Simulation summary

[harmonic transition-state theory on rev-vdW-DF2] reaction Mo(Cp)* → Mo* + (Cp)* on Mo(321) (remark: this method missed its lab check on barriers): log10 of the forward rate constant in s⁻¹ (200 °C) = 8.7, log10 of the forward rate constant in s⁻¹ (300 °C) = 9.4, log10 of the forward rate constant in s⁻¹ (400 °C) = 10.0, log10 of the backward rate constant in s⁻¹ (300 °C, per site at unit coverages) = 8.2
[harmonic transition-state theory on rev-vdW-DF2] Al(CH3CH(CH2)CH3)(CH3O)* → Al(CH3CH(CH2)CH3)* + CH3O* on the Al-terminated Al3Ta(110) surface (remark: this method missed its lab check on barriers): log10 of the forward rate constant in s⁻¹ (200 °C) = 3.6, log10 of the forward rate constant in s⁻¹ (300 °C) = 5.1, log10 of the forward rate constant in s⁻¹ (400 °C) = 6.1, log10 of the backward rate constant in s⁻¹ (300 °C, per site at unit coverages) = 10.4
[harmonic transition-state theory on optB88-vdW//rev-vdW-DF2] the reaction SiH2CH3* → CH3* + SiH2* on Si-terminated hexagonal MoSi2(10-11) (remark: the same calculation in rev-vdW-DF2 missed its lab check on barriers; the barrier may be far too high, as the path may not begin at the reactant's lowest pose): log10 of the forward rate constant in s⁻¹ (200 °C) = 3.1, log10 of the forward rate constant in s⁻¹ (300 °C) = 4.7, log10 of the forward rate constant in s⁻¹ (400 °C) = 5.8, log10 of the backward rate constant in s⁻¹ (300 °C, per site at unit coverages) = 4.2
[harmonic transition-state theory on optB88-vdW//rev-vdW-DF2] Ru(10-11) surface reaction *Ru(acac)3 → *Ru(acac)2 + *acac, acac: acetylacetonate (remark: the same calculation in rev-vdW-DF2 missed its lab check on barriers; close to its periodic image, so may depend on the cell's size): log10 of the forward rate constant in s⁻¹ (200 °C) = 8.5, log10 of the forward rate constant in s⁻¹ (300 °C) = 9.3, log10 of the forward rate constant in s⁻¹ (400 °C) = 9.9
[harmonic transition-state theory on optB88-vdW//rev-vdW-DF2] SiClF2_ad → SiF2_ad + Cl_ad on IrSi (011) (Si-terminated, axes b < a < c) (remark: the same calculation in rev-vdW-DF2 missed its lab check on barriers): log10 of the forward rate constant in s⁻¹ (200 °C) = 12.1, log10 of the forward rate constant in s⁻¹ (300 °C) = 12.2, log10 of the forward rate constant in s⁻¹ (400 °C) = 12.3, log10 of the backward rate constant in s⁻¹ (300 °C, per site at unit coverages) = 7.6
[harmonic transition-state theory on optB88-vdW//rev-vdW-DF2] the reaction MoOCl4* → MoCl4* + O* on Si-terminated Mo3Si(110) (remark: the same calculation in rev-vdW-DF2 missed its lab check on barriers): log10 of the forward rate constant in s⁻¹ (200 °C) = 8.2, log10 of the forward rate constant in s⁻¹ (300 °C) = 9.1, log10 of the forward rate constant in s⁻¹ (400 °C) = 9.7, log10 of the backward rate constant in s⁻¹ (300 °C, per site at unit coverages) = 7.8, log10 of the reaction probability per collision from the gas (300 °C) = 0.0
[harmonic transition-state theory on rev-vdW-DF2] *CHCHCHCHC → *CCHCHCHC + *H on theta-CuAl2(001) (Al-terminated) (remark: this method missed its lab check on barriers): log10 of the forward rate constant in s⁻¹ (200 °C) = 5.4, log10 of the forward rate constant in s⁻¹ (300 °C) = 6.8, log10 of the forward rate constant in s⁻¹ (400 °C) = 7.8, log10 of the backward rate constant in s⁻¹ (300 °C, per site at unit coverages) = 6.7
[harmonic transition-state theory on r²SCAN+rVV10//rev-vdW-DF2] reaction cyclo[C(CH3)(O)CHCHCHCH]* → (MeCp)* + O* on Rh(211) (remark: the same calculation in rev-vdW-DF2 missed its lab check on barriers; the slab's lower magnetic state isn't used): log10 of the forward rate constant in s⁻¹ (200 °C) = 8.8, log10 of the forward rate constant in s⁻¹ (300 °C) = 9.6, log10 of the forward rate constant in s⁻¹ (400 °C) = 10.1, log10 of the backward rate constant in s⁻¹ (300 °C, per site at unit coverages) = 0.4
[harmonic transition-state theory on RPBE//rev-vdW-DF2] reaction Al(C2H5)(EtCp)* → Al(EtCp)* + C2H5* on Al-terminated RuAl(100): log10 of the forward rate constant in s⁻¹ (200 °C) = 11.2, log10 of the forward rate constant in s⁻¹ (300 °C) = 11.7, log10 of the forward rate constant in s⁻¹ (400 °C) = 12.1, log10 of the backward rate constant in s⁻¹ (300 °C, per site at unit coverages) = 10.9
[harmonic transition-state theory on r²SCAN+rVV10//rev-vdW-DF2] the reaction CHCHCHC* → CHCHCH* + C* on Si-terminated C54-TiSi2(111) (remark: the same calculation in rev-vdW-DF2 missed its lab check on barriers; the surface itself rearranges; the saddle has no imaginary mode on a rigid slab; the barrier may be too low, as DFT didn't follow the whole path): log10 of the forward rate constant in s⁻¹ (200 °C) = -1.5, log10 of the forward rate constant in s⁻¹ (300 °C) = 1.1, log10 of the forward rate constant in s⁻¹ (400 °C) = 3.0, log10 of the backward rate constant in s⁻¹ (300 °C, per site at unit coverages) = -0.8
[harmonic transition-state theory on RPBE//rev-vdW-DF2] OC(O)CFO(a) → CFC(O)O(a) + O(a) on the Cu(111) facet: log10 of the forward rate constant in s⁻¹ (200 °C) = -19.1, log10 of the forward rate constant in s⁻¹ (300 °C) = -13.8, log10 of the forward rate constant in s⁻¹ (400 °C) = -10.0, log10 of the backward rate constant in s⁻¹ (300 °C, per site at unit coverages) = 7.8
[harmonic transition-state theory on RPBE//rev-vdW-DF2] dissociation of adsorbed SiI3 into adsorbed SiI2 and I on the Ni/Si-terminated NiSi(111) surface: log10 of the forward rate constant in s⁻¹ (200 °C) = 11.7, log10 of the forward rate constant in s⁻¹ (300 °C) = 11.8, log10 of the forward rate constant in s⁻¹ (400 °C) = 11.9
[harmonic transition-state theory on r²SCAN+rVV10//rev-vdW-DF2] W(CH3)Br(a) → W(CH3)(a) + Br(a) on the W(110) facet (remark: the same calculation in rev-vdW-DF2 missed its lab check on barriers): log10 of the forward rate constant in s⁻¹ (200 °C) = 7.3, log10 of the forward rate constant in s⁻¹ (300 °C) = 8.2, log10 of the forward rate constant in s⁻¹ (400 °C) = 8.9, log10 of the backward rate constant in s⁻¹ (300 °C, per site at unit coverages) = 9.3
[harmonic transition-state theory on optB88-vdW//rev-vdW-DF2] surface reaction Ta(NH2)Br3(a) → Ta(NH)Br3(a) + H(a) on the N termination of ε-TaN(10-11) (remark: the same calculation in rev-vdW-DF2 missed its lab check on barriers): log10 of the forward rate constant in s⁻¹ (200 °C) = 3.0, log10 of the forward rate constant in s⁻¹ (300 °C) = 4.8, log10 of the forward rate constant in s⁻¹ (400 °C) = 6.0, log10 of the backward rate constant in s⁻¹ (300 °C, per site at unit coverages) = -4.2
[harmonic transition-state theory on r²SCAN+rVV10//rev-vdW-DF2] the reaction HCO* → CH* + O* on Al/Ir-terminated IrAl(110) (remark: the same calculation in rev-vdW-DF2 missed its lab check on barriers): log10 of the forward rate constant in s⁻¹ (200 °C) = 1.6, log10 of the forward rate constant in s⁻¹ (300 °C) = 3.6, log10 of the forward rate constant in s⁻¹ (400 °C) = 4.9, log10 of the backward rate constant in s⁻¹ (300 °C, per site at unit coverages) = 2.4
[harmonic transition-state theory on rev-vdW-DF2] dissociation of adsorbed Ta(CH3)3Cl2 into Ta(CH2)(CH3)2Cl2* and H* on Si-terminated TaSi2(10-12) (remark: this method missed its lab check on barriers; the barrier may be too low, as DFT didn't follow the whole path): log10 of the forward rate constant in s⁻¹ (200 °C) = 8.8, log10 of the forward rate constant in s⁻¹ (300 °C) = 9.6, log10 of the forward rate constant in s⁻¹ (400 °C) = 10.2, log10 of the backward rate constant in s⁻¹ (300 °C, per site at unit coverages) = 2.6, log10 of the reaction probability per collision from the gas (300 °C) = -1.7
[harmonic transition-state theory on rev-vdW-DF2] the reaction SiCl3CH2CHCH2* → SiCl2CH2CHCH2* + Cl* on Si-terminated MnP-type RhSi(011) (axes b < a < c) (remark: this method missed its lab check on barriers): log10 of the forward rate constant in s⁻¹ (200 °C) = 3.0, log10 of the forward rate constant in s⁻¹ (300 °C) = 4.7, log10 of the forward rate constant in s⁻¹ (400 °C) = 6.0, log10 of the backward rate constant in s⁻¹ (300 °C, per site at unit coverages) = -6.8, log10 of the reaction probability per collision from the gas (300 °C) = -5.3
[harmonic transition-state theory on rev-vdW-DF2] dissociation of adsorbed SiH3F into adsorbed SiH2F and H on the Si/Ti-terminated Ti5Si3(0001) surface (remark: this method missed its lab check on barriers; the program warned about an electronic state; the saddle has no imaginary mode on a rigid slab; the barrier may be too low, as DFT didn't follow the whole path; it probably has a faster way to split; the saddle is mainly another motion than the bond's breaking): log10 of the forward rate constant in s⁻¹ (200 °C) = 7.7, log10 of the forward rate constant in s⁻¹ (300 °C) = 8.6, log10 of the forward rate constant in s⁻¹ (400 °C) = 9.3, log10 of the backward rate constant in s⁻¹ (300 °C, per site at unit coverages) = 0.1
[harmonic transition-state theory on RPBE//rev-vdW-DF2] dissociation of adsorbed SiH2Cl2 into SiHCl2* and H* on Si-terminated NiSi2(111) (remark: the reactant is unbound in this method, so this means little): log10 of the forward rate constant in s⁻¹ (200 °C) = 6.5, log10 of the forward rate constant in s⁻¹ (300 °C) = 7.5, log10 of the forward rate constant in s⁻¹ (400 °C) = 8.1
[harmonic transition-state theory on rev-vdW-DF2] cyclo[C(CHC)CCHCHCH]* + * → cyclo[C(CHC)CCCHCH]* + H* over Ir(111) (remark: this method missed its lab check on barriers): log10 of the forward rate constant in s⁻¹ (200 °C) = 3.6, log10 of the forward rate constant in s⁻¹ (300 °C) = 5.5, log10 of the forward rate constant in s⁻¹ (400 °C) = 6.9, log10 of the backward rate constant in s⁻¹ (300 °C, per site at unit coverages) = 7.5
[harmonic transition-state theory on r²SCAN+rVV10//rev-vdW-DF2] the reaction SiH2Cl2* → SiH2Cl* + Cl* on Co/Si-terminated CoSi(100) (remark: the same calculation in rev-vdW-DF2 missed its lab check on barriers; it probably has a faster way to split; the slab's lower magnetic state isn't used): log10 of the forward rate constant in s⁻¹ (200 °C) = 8.1, log10 of the forward rate constant in s⁻¹ (300 °C) = 9.0, log10 of the forward rate constant in s⁻¹ (400 °C) = 9.6, log10 of the backward rate constant in s⁻¹ (300 °C, per site at unit coverages) = 6.6, log10 of the reaction probability per collision from the gas (300 °C) = 0.0
[harmonic transition-state theory on r²SCAN+rVV10//rev-vdW-DF2] dissociation of adsorbed RhCl(CO) into adsorbed Rh(CO) and Cl on the Al/Rh-terminated RhAl(110) surface (remark: the same calculation in rev-vdW-DF2 missed its lab check on barriers): log10 of the forward rate constant in s⁻¹ (200 °C) = 6.1, log10 of the forward rate constant in s⁻¹ (300 °C) = 7.2, log10 of the forward rate constant in s⁻¹ (400 °C) = 8.1, log10 of the backward rate constant in s⁻¹ (300 °C, per site at unit coverages) = 9.2
[harmonic transition-state theory on RPBE//rev-vdW-DF2] the reaction Ru(Me-amd)* + H* → Ru* + HMe-amd* on Ru/Si-terminated CsCl-type RuSi(110), HMe-amd: N,N'-dimethylacetamidine, Me-amd: N,N'-dimethylacetamidinate (remark: only an estimate, as no saddle converged): log10 of the forward rate constant in s⁻¹ (200 °C, per site at unit coverages) = -4.6, log10 of the forward rate constant in s⁻¹ (300 °C, per site at unit coverages) = -1.8, log10 of the forward rate constant in s⁻¹ (400 °C, per site at unit coverages) = 0.1, log10 of the backward rate constant in s⁻¹ (300 °C, per site at unit coverages) = 4.3
[harmonic transition-state theory on optB88-vdW//rev-vdW-DF2] H–O bond cleavage in adsorbed OH on Co(0001), leaving H* and O* (remark: the same calculation in rev-vdW-DF2 missed its lab check on barriers): log10 of the forward rate constant in s⁻¹ (200 °C) = 3.6, log10 of the forward rate constant in s⁻¹ (300 °C) = 5.2, log10 of the forward rate constant in s⁻¹ (400 °C) = 6.4, log10 of the backward rate constant in s⁻¹ (300 °C, per site at unit coverages) = 2.3
[harmonic transition-state theory on r²SCAN+rVV10//rev-vdW-DF2] CH3CH2CH2CH2* → CH3CH2CH2CH* + H* step on the Al-terminated γ-TiAl(110) slab (remark: the same calculation in rev-vdW-DF2 missed its lab check on barriers; the slab's lower magnetic state isn't used): log10 of the forward rate constant in s⁻¹ (200 °C) = 6.5, log10 of the forward rate constant in s⁻¹ (300 °C) = 7.5, log10 of the forward rate constant in s⁻¹ (400 °C) = 8.3, log10 of the backward rate constant in s⁻¹ (300 °C, per site at unit coverages) = 1.4
[harmonic transition-state theory on rev-vdW-DF2] reaction Ti(N(CH3)2)2Cl2* + Al(N(CH3)2)2* → Al(N(CH3)2)2Cl* + Ti(N(CH3)2)2Cl* on Al-terminated Al3Ti(110) (remark: this method missed its lab check on barriers): log10 of the forward rate constant in s⁻¹ (200 °C, per site at unit coverages) = 3.2, log10 of the forward rate constant in s⁻¹ (300 °C, per site at unit coverages) = 4.9, log10 of the forward rate constant in s⁻¹ (400 °C, per site at unit coverages) = 6.1, log10 of the backward rate constant in s⁻¹ (300 °C, per site at unit coverages) = 2.5
[harmonic transition-state theory on RPBE//rev-vdW-DF2] Ni(111)-mediated cleavage SiHOCH(CH2N(CH3)2)(CH3)_ads → dmap_ads + SiH_ads, dmap: 1-dimethylamino-2-propoxide: log10 of the forward rate constant in s⁻¹ (200 °C) = 0.6, log10 of the forward rate constant in s⁻¹ (300 °C) = 2.8, log10 of the forward rate constant in s⁻¹ (400 °C) = 4.3, log10 of the backward rate constant in s⁻¹ (300 °C, per site at unit coverages) = 7.2
[harmonic transition-state theory on rev-vdW-DF2] the reaction HCO* → CH* + O* on N/Ti-terminated TiN(100) (remark: this method missed its lab check on barriers): log10 of the forward rate constant in s⁻¹ (200 °C) = 4.2, log10 of the forward rate constant in s⁻¹ (300 °C) = 5.7, log10 of the forward rate constant in s⁻¹ (400 °C) = 6.7, log10 of the backward rate constant in s⁻¹ (300 °C, per site at unit coverages) = 5.1
[harmonic transition-state theory on rev-vdW-DF2] COOH_ad → CO2_ad + H_ad on the (010) facet of ScSi terminated by both Sc and Si (axis lengths c < a < b) (remark: this method missed its lab check on barriers; the program warned about an electronic state): log10 of the forward rate constant in s⁻¹ (200 °C) = 5.1, log10 of the forward rate constant in s⁻¹ (300 °C) = 6.4, log10 of the forward rate constant in s⁻¹ (400 °C) = 7.3, log10 of the backward rate constant in s⁻¹ (300 °C, per site at unit coverages) = -5.4
[harmonic transition-state theory on RPBE//rev-vdW-DF2] surface reaction CH3(ads) + O(ads) → CH2(ads) + OH(ads) on Pt(111): log10 of the forward rate constant in s⁻¹ (200 °C, per site at unit coverages) = -2.9, log10 of the forward rate constant in s⁻¹ (300 °C, per site at unit coverages) = -0.2, log10 of the forward rate constant in s⁻¹ (400 °C, per site at unit coverages) = 1.6, log10 of the backward rate constant in s⁻¹ (300 °C, per site at unit coverages) = 2.1
[harmonic transition-state theory on r²SCAN+rVV10//rev-vdW-DF2] surface reaction H2O* + Cl* → HCl* + OH* on the Si-terminated NbSi2(10-12) surface (remark: the same calculation in rev-vdW-DF2 missed its lab check on barriers): log10 of the forward rate constant in s⁻¹ (200 °C, per site at unit coverages) = 5.8, log10 of the forward rate constant in s⁻¹ (300 °C, per site at unit coverages) = 6.7, log10 of the forward rate constant in s⁻¹ (400 °C, per site at unit coverages) = 7.4, log10 of the backward rate constant in s⁻¹ (300 °C, per site at unit coverages) = 9.9
[harmonic transition-state theory on r²SCAN+rVV10//rev-vdW-DF2] SiFI_ad → SiI_ad + F_ad on PtSi (011) (Si-terminated, axes b < a < c) (remark: the same calculation in rev-vdW-DF2 missed its lab check on barriers): log10 of the forward rate constant in s⁻¹ (200 °C) = 6.2, log10 of the forward rate constant in s⁻¹ (300 °C) = 7.3, log10 of the forward rate constant in s⁻¹ (400 °C) = 8.0, log10 of the backward rate constant in s⁻¹ (300 °C, per site at unit coverages) = 2.1